Computed values

| Compound | Symmetry | Method | Result |
|---|---|---|---|
| Sn$_2$Pt$_5$ | P4/mmm, No. 123 | PET-OMat-S (machine-learned potential) | formation energy -0.4 eV/atom |
| Ga$_4$YLaCa$_2$Ge$_4$ | C2/m, No. 12 | HISS | density of states within about 0.4 eV of the Fermi level 0.276 states/eV per atom |